Calculated properties

Crystal & Symmetry & Case & Functional & Remark & Calculated direct gap Eg,dir [eV] & experimental value \\
\hline
CdHg4S5 & Imm2, No. 44 & - & PBE0 & - & 1.235 & - \\
YSiGeNbS8 & I-4m2, No. 119 & -3% biaxial strain in the (001) plane & HSE06@PBE & - & 1.987 & - \\
Sn2SeTe & Amm2, No. 38 & +3% biaxial strain in the (001) plane, other dimensions held & rev-vdW-DF2 & doubtful & 0.519 & - \\
zinc-blende CdS & - & -1% biaxial strain in the (110) plane & GW (G0W0 from PBE) & - & 1.919 & unstrained CdS (zincblende, F-43m): band gap = 2.4 eV (300 K, direct) \\